## CsThReN4 (P21/m)
HSE06 hybrid DFT results
calculated minimum direct band gap: 3.45 eV
calculated fundamental gap including spin–orbit effects: 3.37 eV
calculated minimum direct band gap with spin-orbit coupling: 3.44 eV

## RhIrB$_{2}$O$_{6}$ (R$\bar{3}$, rhombohedral)
r2SCAN meta-GGA results
C$_{15}$: 4.7 GPa

## U(P2S6)2 (I41/a)
r2SCAN+rVV10 results
m(U): 1.88 Bohr magnetons

## C$_{13}$H$_{13}$N$_{3}$O (Pc, monoclinic)
r2SCAN+rVV10 results
volume per atom: 9.1 Å³/atom